DFT results

Q: What does PET-MAD-S 1.6+D3(BJ) (machine-learned potential) give for PtLaI (#164) (remark: doubtful: it relaxed to a cell whose proportions differ from the given one's by over 8%)?
A: The lowest optical phonon at the zone centre (negative if imaginary) is 38.76 cm⁻¹.

Q: What does PBEsol give for NdTiGe (P4/nmm)?
A: The net moment is 1.33 μB per atom.

Task: estimate the PBEsol result for In5AsSb4(010) surface (#8) (t_film = 4.6 Å).
Answer: ionization potential 4.87 eV

Task: estimate the HSE06 result for AlInBP3(11-20) surface (#156) (t_film = 5.6 Å).
Answer: surface energy 0.40 J/m²